Calculated properties

Within r2SCAN+rVV10, the reaction SiH2(g) → SiH2* (addition to dangling bonds; the Si atom bridges the two sites) at the two atoms of one dimer (bare Si and bare Si) on otherwise H-terminated Si(001)-(2×1) (in-plane supercell area 2.36 nm²) (remark: a structure isn't fully relaxed) is found to have a zero-point correction to the reaction energy (from the separated reactants to the product) of 0.16 eV.